DFT results

When Mg4SnSiO8 [F-43m] (-2.4% biaxial strain in the (001) plane, other dimensions held) is calculated with GGA-PBEsol, the electron effective mass is 0.35 m0.